DFT results

1. 4H-silicon carbide, Be_C, 4H polytype, charge -1, spin 1/2, on the quasi-cubic site of C, about Cs symmetry, nucleus: Be with 4 Si at 1.97 to 2.02 Å, part of the defect and with the most spin: r2SCAN on HSE06 geometries A_iso(⁹Be) -9.05 MHz, dipolar hyperfine coupling constant T of ⁹Be (A∥ = a_iso + 2T) -5.58 MHz, ⁹Be quadrupole coupling constant 1.25 MHz, ∫(ρ↑ − ρ↓) dV over the atom's Voronoi cell 0.312 electrons